Calculated properties

Crystal	Case	Functional	Remark	Activation barrier from the adsorbed reactant [eV]
reaction Me-amd* → CH3NC(CH3)NCH2* + H* on Ru(10-15) precovered with 23.6 B per nm²	1.35 nm² cell, Me-amd: N,N'-dimethylacetamidinate	optB88-vdW//rev-vdW-DF2	the same calculation in rev-vdW-DF2 missed its lab check on clean surfaces' barriers; the surface itself rearranges; the layer rearranges into a higher form than its reference, and a lower one may exist; the barrier may be far too high, as the path may not begin at the reactant's lowest pose; the search may have missed a lower arrangement of the layer; the barrier may be too low, as DFT didn't follow the whole path	1.48